DFT results

Compound  Case  Method  Remark  Result
low-cristobalite SiO2(101) (single-silanol coverage: 4.9 nm⁻²)  band of the O-H stretch of hydrogen-bonded OH bonded to Si (the highest in wavenumber of 3 such; one mode per cell) at the reacting site after the step O-H* + Si(nPr)(OMe)3 → O-Si(nPr)(OMe)2* + MeOH, computational cell 1.6 nm² in area  PBEsol  the product may have lower forms  average length of the stretching bonds 0.991 Å
Si(110) surface with all other sites capped by H  band of the Si-H stretch of SiH bonded to Ge and two Si (one mode per cell) at the reacting site before the step SiH2Cl2(g) → SiHCl2* + H* (at two bonded surface atoms (bare Ge and bare Ge)), computational cell 1.3 nm² in area  r2SCAN+rVV10  -  average length of the stretching bonds 1.497 Å; longitudinal Cartesian force constant between the bonded atoms 15.6 eV/Å²
(0001) surface of β-Si3N4 bearing 6.0 NH2 and 6.0 NH per square nanometer  band of the symmetric N-H stretch of hydrogen-bonded NH2 bonded to Si (the lower in wavenumber of 2 such; 2 modes per cell) at the reacting site after the step N-MoF5* + NH3 → N-MoF4(NH2)* + HF (earlier: MoF6 binds at N-H and loses F as HF; one surface proton had also moved), computational cell 1.5 nm² in area  PBEsol  the product may have lower forms  average length of the stretching bonds 1.027 Å